Calculated properties

Within HSE06 on r²SCAN geometries, an O atom (neighbours Ga at 1.81 Å (which has 4 O), Ga at 1.82 Å (3 O), Zn at 1.99 Å (5 O); 2.82 Å from the defect) at an O vacancy (charge +1; the missing O was bonded to 2 Ga and 1 Zn; nearest metals Ga at 1.8 Å, Ga at 1.9 Å, Zn at 2.7 Å, Ga at 3.5 Å and Zn at 3.6 Å) in In-Ga-Zn oxide (amorphous, 1:3:2 metal atomic ratio) (remark: not checked against measurements; a learned potential made the glass; this form is never the stable one in HSE06) is found to have an isotropic ¹⁷O hyperfine coupling of -29.3 MHz, a principal ¹⁷O hyperfine value (smallest in size) of -17.1 MHz, a principal ¹⁷O hyperfine value (middle in size) of -17.2 MHz and a principal ¹⁷O hyperfine value (largest in size) of -53.7 MHz.